Simulation summary

compound	case	method	common logarithm of the rate constant of the back reaction in s⁻¹ per site, at 300 °C and unit coverages	log10 γ at 300 °C, γ = reaction probability per gas-surface collision
reaction Rh(EtCp)(cod)* → Rh(cyclo[CH2CH2CHCHCH2CHCHCH])(EtCp)* + H* on Rh(111)	cod: 1,5-cyclooctadiene	harmonic transition-state theory on RPBE//rev-vdW-DF2	3.9	-14.5